compound, theory, remark, result
"single V atom on free-standing ML 1H-WS₂ with an in-plane S divacancy, both vacancies in the top face at adjacent sites", r²SCAN+rVV10, not checked against measurements, "ΔE‡ for downward passage through the sheet, relative to the landing site on the upper face 3.25 eV; penetration barrier from below, relative to the landing site 1.61 eV"
"single Cd adatom on suspended graphene with a tetravacancy made by removing one C atom and its three neighbours, each of its 6 edge atoms terminated by one H", HSE06+rVV10 on r²SCAN+rVV10 geometries, not checked against measurements; assumes that the spin changes freely, "Eb for penetration through the sheet, from the landing site 2.61 eV"
single Li atom on suspended 1H-MoS₂ monolayer with three S-column vacancies surrounding a single ring, r²SCAN+rVV10, not checked against measurements, "Eb for penetration through the sheet, from the landing site 2.71 eV"
"single Na atom on unsupported 1H-phase WSe₂ monolayer with a W vacancy and three of the Se atoms bonded to it also missing, cut from the upper face", RPBE on r²SCAN+rVV10 geometries, not checked against measurements; leaving the opening costs more, "ΔE‡ for downward passage through the sheet, relative to the landing site on the upper face 1.09 eV; penetration barrier from below, relative to the landing site 1.04 eV"
"one Cu atom on free-standing pristine graphene, at 4% biaxial tension", RPBE on r²SCAN+rVV10 geometries, not checked against measurements, "Eb for penetration through the sheet, from the landing site 7.36 eV"
"single Li atom on unsupported 1H-phase WS₂ monolayer with a W vacancy and three of the S atoms bonded to it also missing, cut from the upper face", RPBE on r²SCAN+rVV10 geometries, not checked against measurements; leaving the opening costs more, "ΔE‡ for downward passage through the sheet, relative to the landing site on the upper face 0.20 eV; penetration barrier from below, relative to the landing site 0.26 eV"
one lithium atom on free-standing monolayer 1H-WSe₂ with oxygen in place of one selenium of the upper face, RPBE on r²SCAN+rVV10 geometries, not checked against measurements, "ΔE‡ for downward passage through the sheet, relative to the landing site on the upper face 3.89 eV; penetration barrier from below, relative to the landing site 3.42 eV"
one Ag atom on free-standing pristine monolayer 1T-PtS2, rev-vdW-DF2 on r²SCAN+rVV10 geometries, "not checked against measurements; the highest hop lies on one face, not in the crossing", "Eb for penetration through the sheet, from the landing site 2.91 eV"
one Mn atom on free-standing monolayer 1H-MoTe2 with one Te vacancy in the upper face, r²SCAN+rVV10, not checked against measurements; the path didn't fully converge; assumes that the spin changes freely; leaving the opening costs more, "ΔE‡ for downward passage through the sheet, relative to the landing site on the upper face 1.73 eV; penetration barrier from below, relative to the landing site 1.73 eV"
"one hafnium atom on an unsupported, defect-free monolayer of 1H-TaS₂", RPBE on rev-vdW-DF2 geometries, not checked against measurements, "Eb for penetration through the sheet, from the landing site 3.54 eV"
"single Au atom on S-deficient freestanding monolayer 1T-SnS₂, one S atom removed from the top surface", rev-vdW-DF2 on r²SCAN+rVV10 geometries, not checked against measurements, "ΔE‡ for downward passage through the sheet, relative to the landing site on the upper face 1.61 eV; penetration barrier from below, relative to the landing site 1.38 eV"
one Li atom on a free-standing octahedral (1T) PtSe₂ monolayer missing one Se atom from the upper face and a nearest Se atom from the lower face, rev-vdW-DF2 on r²SCAN+rVV10 geometries, not checked against measurements; may not be converged, "Eb for penetration through the sheet, from the landing site 0.94 eV"